First-principles data

r2SCAN+rVV10 run on single-layer NbOBr2 with the NbOI2-type structure, at -4% biaxial strain, relaxed from a polar start (remark: this method missed its lab check; it has no polar well) finished: polar displacement of the metals along the metal-oxygen chain axis = 0.000 Å
LDA run on an NbOI2-type monolayer of NbOI2, at -2% biaxial strain, relaxed from a polar start (remark: the same calculation in r2SCAN+rVV10 missed its lab check; it has no polar well) finished: polar displacement of the metals along the metal-oxygen chain axis = 0.000 Å
r²SCAN run on single-layer NbOCl2 with the NbOI2-type structure, at +4% strain along the metal-oxygen chain axis with the other axis held, relaxed from a polar start (remark: the same calculation in r2SCAN+rVV10 missed its lab check) finished: polar displacement of the metals along the metal-oxygen chain axis = 0.248 Å